DFT results

Task: estimate the r2SCAN result for Ir2BeAl intermetallic in P4/mmm, tetragonal.
Answer: net magnetic moment μ 0.0 Bohr magnetons per atom

Q: What does r2SCAN give for Sr3CaTiO6 in R-3c?
A: The net magnetic moment μ is 0.0 Bohr magnetons per atom.